Calculated properties

r2SCAN+rVV10 run on isolated slab with 6 metal-atom layers built from bulk ferroelectric Pca21 HfO2 in the (001) orientation, P along [001], double-sided H2O adsorption (3 per face) with 1 H⁺ removed at P+ and re-adsorbed at P−, all per 26 Å² cell (remark: not checked against measurements; rough, as the bare film leaves this phase) finished: ΔE_ads per cell for H2O on the clean film (negative for exothermic adsorption) = -8.067 eV
r2SCAN on r2SCAN+rVV10 geometries run on unsupported 8-cation-layer Hf0.5Zr0.5O2 (100) slab cleaved from the tetragonal P42/nmc phase, indices defined for lattice constants 3.6, 3.6, 5.2 Å, hafnium and zirconium occupying alternate planes, double-sided adsorption with 4 H2O per side in a 37 Å² cell (remark: the same calculation in r2SCAN+rVV10 missed its lab check; rough, as the bare film leaves this phase) finished: adsorption energy per H2O relative to the bare film (negative if favorable) = -1.068 eV
LDA on r2SCAN+rVV10 geometries run on isolated slab with 6 metal-atom layers built from bulk ferroelectric Pca21 ZrO2 in the (001) orientation, polar direction [001], 1×2 periodicity, OH⁻/H⁺ adsorbed on the positive/negative surface, 3 of each ion per 53 Å² cell (remark: not checked against measurements; includes the effect of the field from its faces' net charge; rough, as the bare film leaves this phase) finished: E_ads per charge pair put on the faces of the bare film by taking up H2O (negative if favourable) = -2.534 eV